Computed values

When In2O3 in C2/m (+1% biaxial strain in the (100) plane) is calculated with r²SCAN+D4, the calculated smallest direct gap is 1.546 eV. Measurements on unstrained In2O3 (cubic, Ia-3) find a band gap of 2.8 eV. When a sheet of Sb8Se6Te5S (+2% biaxial strain in its plane) is calculated with DFT (LDA), the calculated smallest direct gap is 0.634 eV.